## orthorhombic MgRhIn2 (space group Cmcm)
r²SCAN results
electronic DOS in a window of about ±0.4 eV centered on the Fermi energy: 0.355 states/eV per atom

## rhombohedral Sc4IrPt2Zn (space group R-3m)
EV93 results
electronic DOS in a window of about ±0.4 eV centered on the Fermi energy: 0.575 states/eV per atom

## rhombohedral Zr2V3Al (space group R-3m)
SCAN+rVV10 results
electronic DOS in a window of about ±0.4 eV centered on the Fermi energy: 1.466 states/eV per atom

## rhombohedral Mn4CrSe8 (space group R-3m), Ge(Mn) (site 1 of 2), 1 in every 8 substituted
r²SCAN results
electronic DOS in a window of about ±0.4 eV centered on the Fermi energy: 0.304 states/eV per atom
electron spin polarization in an energy window around E_F: 95.84 %
net magnetic moment of the simulation cell (spin only): 31 μB
largest local spin magnetic moment μ_spin: 4.366 μB

## Y5Ir4Pd (space group P4/mmm), neutral Ir vacancy (site 1 of 2), 40-atom cell
MS-PBEl results
electronic DOS in a window of about ±0.4 eV centered on the Fermi energy: 0.514 states/eV per atom

## Ti4Al5 (space group I4/mmm), neutral Al vacancy (next to 6 Al and 6 Ti), 27-atom cell
HSE06 results
electronic DOS in a window of about ±0.4 eV centered on the Fermi energy: 0.541 states/eV per atom

## cubic In3GaSb4 (space group Pm-3m)
r²SCAN results
electronic DOS in a window of about ±0.4 eV centered on the Fermi energy: 0.557 states/eV per atom

## HfPtNiZn (space group I-4m2)
optPBE-vdW results
electronic DOS in a window of about ±0.4 eV centered on the Fermi energy: 0.503 states/eV per atom